Simulation summary

Formula; Space group; Case; Functional; Remark; Result
substitutionally Ga-doped Zn2SnO4 (P4122) (12.5% of Zn sites, 3.1×10²¹ cm⁻³); -; neutral dopant in a periodic supercell, site coordinated by 6 O, undoped r2SCAN lattice parameters, site symmetry 2, without SOC; TASK on r²SCAN geometries; "not checked against measurements; another form is close in energy, and other methods may prefer it; the valence band edge is ill-defined"; "shift on doping of the lowest level into which the valence band edge splits -1.197 eV; spectral weight of the lowest level into which the valence band edge splits 8 %; shift on doping of the second-lowest level into which the valence band edge splits -0.109 eV; spectral weight of the second-lowest level into which the valence band edge splits 49 %; shift on doping of the third-lowest level into which the valence band edge splits 0.045 eV; spectral weight of the third-lowest level into which the valence band edge splits 26 %"
rutile (titanium dioxide); -; osmium substituting for titanium, overall spin moment 0 μB when the defect charge is +4, 1 μB when it is +3; hybrid DFT (HSE06); "an unsure charge correction; depends on the cell's size; such values missed their lab check"; emission width at 0 K (electron capture at charge +4) 0.47 eV
wurtzite gallium nitride; -; complex formed by beryllium substituting for gallium and a vacancy on the nitrogen sublattice, overall spin moment 0 μB when the defect charge is +2, 1 μB when it is +1; DD-r²SCAN; "one charge is never the lowest (negative U); such values missed their lab check"; "vertical emission energy if radiative (electron capture at charge +2) 1.31 eV; vertical photoionization energy (electron release from charge +1) 3.33 eV; vertical emission energy if radiative (hole capture at charge +1) 0.36 eV; vertical photoionization energy (hole release from charge +2) 2.38 eV"
cobalt aluminide (CoAl); Pm-3m; randomly distributed substitutional Al on Co sites, defect site fraction 11.8/100 overall, 24% on Co sites, FM initial guess, static ions, mean over x, y and z; r²SCAN + Kubo-Greenwood on PBEsol geometries; "functionals differ widely on it; this functional tends to overestimate metals' moments"; "residual resistivity of one spin channel alone (spin parallel to the starting moments) 71 μΩ cm; residual resistivity of one spin channel alone (spin antiparallel to the starting moments) 340 μΩ cm"